r²SCAN+rVV10 gives La3AlCl3 (space group Pm-3m) a mean atomic volume of 31 Å³ per atom.
r2SCAN predicts that Ge3NiTb(131) surface (space group Cmmm, no. 65) (remark: on (131), next to Ni) has an energy barrier for CH4 dissociation from the molecularly adsorbed state (r²SCAN) of 1.25 eV, a r2SCAN E_act for surface dissociation of CH4 (gas-phase initial state) of 1.034 eV and a TS energy for CH4 bond scission calculated with the r2SCAN meta-GGA of 1.03 eV.
r²SCAN, against HSE06's band edges gives Co on Si's site in Zn2SiO4 (space group I-42d) an EC − ED of 3.68 eV, an acceptor level above the VBM of 3.00 eV and a distance of the deepest charge transition level from the closer band edge of 1.74 eV.
PBEsol predicts that cubic Laves phase Ir2Y(111) surface has a surface formation energy of 2.3 J/m².